BaBe2N2 (I4/mcm), (101) surface, 4.7 Å film by r2SCAN+rVV10 -> ionisation energy 2.88 eV
Rb3Tl3Cl2Br4 (Cm) by DFT (LDA) (remark: doubtful) -> electron effective mass m* 0.85 m₀